Simulation summary

Formula  Space group  System  Theory  Remark  Result
OH* → H* + O* on Si-terminated Mo3Si(110) with 17.7 O/nm² preadsorbed  -  slab area 1.35 × 10⁻¹⁴ cm² per cell  rev-vdW-DF2  this method missed its lab check on clean surfaces' barriers; the surface itself rearranges; the layer rearranges into a lower form than its reference; the layer has a lower arrangement that the search missed; the barrier may be too high, as the path starts above the reactants' lowest state; counts from the reactant's rearranged layer; the top may be too high, as its layer is in a higher form than the reactant's; may include a further rebuilding of the surface  energy barrier for the surface reaction from the adsorbed initial state 2.81 eV
amorphous In-Ga oxide (In:Ga = 3:1)  -  O atom (bonded to 3 In; to 4 In without the defect; 3.06 Å from the defect) at an O vacancy with one H 3.7 Å away (charge -1; as H on metal; the missing O was bonded to 2 In and 1 Ga; the metals nearest to the vacant site are In at 2.0 Å, In at 2.0 Å, In at 3.4 Å, In at 3.4 Å and In at 3.5 Å)  HSE06 on r2SCAN geometries  such values missed their lab check; a learned potential made the glass; metals trap two of the electrons, and in HSE06 such forms are almost never as stable as charge +1  electric quadrupole coupling constant C_Q of the O-17 nucleus 4.75 MHz
alpha-quartz SiO2  P3221  C on Si's site next to F on O's site, net spin 0 μB at charge +1 and 1 μB at charge 0, in a metastable form at charge 0  r2SCAN  such values missed their lab check  emission FWHM at 0 K for hole capture in charge state 0 0.88 eV
amorphous Ga-Zn oxide (Ga:Zn = 1:2)  -  O atom (bonded to 4 Zn; 2.71 Å from the defect) at an O vacancy holding two H (charge +2; as one H on metal and a hydroxyl; the missing O was bonded to 1 Ga and 3 Zn; nearest metals Ga at 1.7 Å, Zn at 2.3 Å, Zn at 2.8 Å, Zn at 3.0 Å and Zn at 3.4 Å)  HSE06 on r2SCAN geometries  such values missed their lab check; a learned potential made the glass; the sign means little, as η is near 1  electric quadrupole coupling constant C_Q of the O-17 nucleus 1.17 MHz
baddeleyite-type HfO2  -  C_O-Lu_Hf, q = 0, S = 1/2, 3-fold coordinated O site with a mean Hf–O distance of 2.08 Å, approximate C1 symmetry  DD-PBE0 on HSE06 geometries  -  total spin population on the C atoms 0.72 electrons; total spin population on the Hf atoms 0.07 electrons; total spin population on the Lu atoms 0.00 electrons; total spin population on the O atoms 0.21 electrons
ZrI3 on Al-terminated ZrAl3(110) with the ZrAl₃-type (D0₂₃) structure  -  -  detailed balance with unit sticking on RPBE//rev-vdW-DF2  the same calculation in rev-vdW-DF2 missed its lab check on binding energies  log10 k_des(200 °C) in s⁻¹ -4.9; log10 k_des(300 °C) in s⁻¹ -1.0; log10 k_des(400 °C) in s⁻¹ 1.7
O-substituted wurtzite AlN (anion-site fraction 6.25%) with compensating cation vacancies (cation-site fraction 2.08%)  -  (0001) film at -1% biaxial strain, Al47N45O3 cell, lowest unconstrained path found for polarization reversal in 48 formula units  r2SCAN  not checked against measurements  polarization reversal barrier 84.2 meV per formula unit
B diffusion along the coincident-site Ru(0001)/TiN(111) heterointerface (N-terminated TiN)  -  surface cell ratio 16:13, misorientation 13.9°, ε1 = 0.3% and ε2 = 0.3% in TiN  PBEsol  the same calculation in r2SCAN missed its lab check; an idealized interface  segregation energy from the energetically most favorable site in bulk ruthenium (negative if exothermic) -1.16 eV
cleavage of the B–N bond between B(NH2)2 and NHB(NH2)2 by H3PO4 (aq), cluster model of BN  -  1 M etchant, 3 more waters treated explicitly, associative channel  ωB97M-V/SMD//B3LYP-D4  this method missed its lab check  Gibbs energy ΔG at 25 °C of the third intermediate (an adduct) referenced to infinitely separated reactants -33.8 kJ/mol; Gibbs free energy change at 25 °C on going from the separated reactants to transition state 4 (breaking of the B-N bond) -3.3 kJ/mol; Gibbs free energy of the product complex relative to the separated reactants at 25 °C -97.6 kJ/mol
bare wurtzite ZnO(10-10) surface  -  surface Zn atom (bonded to 3 O, and to I of the adsorbate; level with the adsorbate-free surface's top heavy atom) beside reacted SiH2I2 (split into H2ISi (on O and Zn) and I (on Zn)), adsorbate coverage of 0.75 per nm²  HSE06 ΔSCF on r2SCAN+rVV10 geometries  its lab check passed, but had no case like this; its calibration, in a metal, may not carry over; other products may be lower  Zn 2p3/2 BE (vs. E_vac of the adsorbate-free surface, one-point calibration to experiment) 1026.49 eV
amorphous In-Ga-Zn oxide (In:Ga:Zn = 3:2:1)  -  Zn atom (with a share of the trapped electrons; neighbours O at 2.01, 2.09 and 2.11 Å; nearest metal Ga at 2.65 Å; 1.59 Å from the defect) at an O vacancy (charge 0; the missing O was bonded to 1 In, 1 Ga and 1 Zn; nearest metals Zn at 1.6 Å, Ga at 1.6 Å, In at 2.2 Å, Ga at 3.2 Å and Ga at 3.7 Å)  r2SCAN  a learned potential made the glass  Δn_s in the atomic sphere relative to the same atom without the defect 0.05
vertically stacked bilayer of ZrSSe over PtSe2 (ZrSSe ordered Se-Zr-S from below) in AbC BcA stacking  -  stacking notation starts at the bottom, capitals mark anions, common in-plane lattice imposed on the layers  rev-vdW-DF2  not checked against measurements; sensitive to the choice of valence shells  E − E(AbC AbC) 35.48 meV per unit cell; vertical separation between the closest atomic planes of neighboring layers 3.097 Å
CH3CH2OH(ads) → CH3CHOH(ads) + H(ads) on Ir(111) with 1.9 nm⁻² of preadsorbed hexafluoroacetylacetonate  -  1.61 nm² cell, hfac: hexafluoroacetylacetonate  RPBE//rev-vdW-DF2  the barrier may be too high, as the path starts above the reactants' lowest state; any barrier to entering the layer is left out  transition-state energy referenced to the vapour-phase reactant 1.18 eV
bond scission CH3CH(CH3)OH* → CH3CH(CH2)OH* + H* on Mo(110) bearing 1.1 coadsorbed toluene per nm²  -  slab area 1.75 × 10⁻¹⁴ cm² per cell  RPBE//rev-vdW-DF2  the clean surface's cell may differ in width  transition-state energy relative to that on the clean surface, both referenced to the gas phase 0.12 eV
4H-SiC  P63mc, hexagonal  S_C-N_i, hexagonal C site, spin moment 0 μB in charge state +1 and 1 μB in charge state 0, metastable in charge state 0  DD-r2SCAN  one charge is never the lowest (negative U)  (0/+1) donor level above the valence band 3.04 eV; (0/+1) donor level below the conduction band 0.47 eV
the reaction SiF2I2* → SiFI2* + F* on Si/Ti-terminated C54-TiSi2(131) (axes a < b < c)  -  -  harmonic transition-state theory on RPBE//rev-vdW-DF2  it probably has a faster way to split; only an estimate, as no saddle converged; a reactant or product has no intact minimum  log10 of the site-normalized backward rate constant in s⁻¹ at unit coverages, 300 °C -6.5
Si(100)-(2×1) slab with one NH2 at the same end of every dimer in a row and one H at the opposite end  -  C atom (in C2H4; bonded to 2 H and C, and to Si of the surface; one of 2 alike) of reacted C2H4 (inserted into a surface Si-Si bond), adsorbate coverage of 0.85 per nm²  HSE06 ΔSCF on r2SCAN+rVV10 geometries  not checked against measurements; other products may be lower  C 1s binding energy shift relative to C bonded to 2 H and C in gas-phase C2H4 -2.45 eV
Rh(hfac)(CO)2* → Rh(CF3C(O)CC(CF3)O)(CO)2* + H* on Rh(211) at 5.6 Al per nm² precoverage  -  1.78 nm² cell, hfac: hexafluoroacetylacetonate  optB88-vdW//rev-vdW-DF2  the same calculation in rev-vdW-DF2 missed its lab check on clean surfaces' barriers; it may split as it lands; the barrier may be too low, as DFT didn't follow the whole path  energy barrier for the surface reaction from the adsorbed initial state 2.34 eV
AlN(10-10) with coadsorbed NH2 and H, one on each first-layer Al and N atom, respectively  -  C atom (in C3H10AlN2O; bonded to H, O and 2 C) of the adsorbed product of the step N-AlMe(OiPr)* + N2H4 → N-Al(OiPr)(NHNH2)* + CH4 (earlier: AlMe2(OiPr) monomer binds at N-H and loses Me as CH4), adsorbate coverage of 1.08 per nm²  HSE06 ΔSCF on r2SCAN+rVV10 geometries  its lab check passed, but had no case like this; the product may have lower forms  C 1s BE (vs. E_vac of the adsorbate-free surface, one-point calibration to experiment) 290.95 eV
amorphous 1:4:1 indium-gallium-zinc oxide  -  Ga atom (neighbours O at 1.87, 1.88, 2.00 and 2.17 Å; H at 1.68 Å; nearest metal Ga at 2.94 Å; 1.68 Å from the defect) at an O vacancy holding one H (charge 0; as H on metal; the missing O was bonded to 1 In, 1 Ga and 1 Zn; nearest metals In at 1.9 Å, Ga at 1.9 Å, Zn at 2.3 Å, Ga at 3.5 Å and Ga at 3.7 Å)  HSE06 on r2SCAN geometries  not checked against measurements; a learned potential made the glass; it may ionize in a larger cell; this method's Ga and In couplings were 30 to 70% too small in two measured radicals; the isotropic part lacks core polarization; this form is never the stable one in HSE06  A_iso(⁶⁹Ga) 473 MHz; principal hyperfine parameter A_ii(⁶⁹Ga), smallest by absolute value 455 MHz; intermediate-magnitude ⁶⁹Ga A-tensor principal component 456 MHz; ⁶⁹Ga HFC tensor principal value of greatest magnitude 510 MHz
bare Co(0001)  -  band of the Mo-O stretch of O bonded to two Co and Mo (one mode per cell) at the reacting site after the step MoO2Cl2 → MoOCl2* + O*, 0.8 nm² cell  rev-vdW-DF2  not checked against measurements; the product may have lower forms  surface-normal component of the infrared intensity per cell 0.0 km/mol
polar Pca2₁ phase of Hf0.75Zr0.25O2 with 3.12 cat.% Ca and compensating vacancies on 1.56% of O sites  -  relaxed lattice parameters and positions (zero stress), one Hf23Zr8CaO63 SQS, no configurational averaging  LDA  -  ⟨ε^S⟩, static relative permittivity 21.9; ε_a at fixed strain (static, long axis) 19.5; ε_b at fixed strain (static) 23.5; static dielectric constant parallel to the polarization axis c at constant strain 22.7
V2N  P-31m, trigonal  Sn in solid solution, rich limits from the elemental reference phases or the onset of spontaneous vacancy formation, neglecting secondary compound phases  RPBE on r2SCAN geometries  not checked against measurements  Q_int (equilibrium, V-rich, from the most stable site) 5.12 eV; Q_int (equilibrium, N-rich, from the most stable site) 6.39 eV
clean Si(001)-2×1, strained by −1.5% in its plane  -  neutral As atom on Si's site, simulation box cross-sectional area: 2.29 nm2  rev-vdW-DF2//r2SCAN+rVV10  r2SCAN+rVV10 missed its lab check; a carrier lies partly on the slab's underside; may include the trapping of the dopant's carrier  surface segregation energy from the 9th to the 6th atomic layer, negative if favored -0.1 eV